Within G0W0 with spin-orbit coupling, AsS2 in P21, monoclinic is found to have a calculated bandgap energy of 2.4 eV.
Within GGA-PBEsol, GaTi2N in P63/mmc, hexagonal is found to have a formation energy from the elements of -1.3 eV/atom.
GaTl2LiF6 in Fm-3m, cubic was studied in r²SCAN, where its mass density equals 7.20 g/cc, its E_compound − E_competing phases equals 10 meV per atom and its cohesive energy equals 4.00 eV/atom.
The (111) facet of frankdicksonite (BaF2) was studied in r²SCAN, where its specific surface energy equals 0.3 J m⁻². In the lab, it shows a surface energy of 0.28 J/m² (single crystal, (111) face, low temperature, cleavage).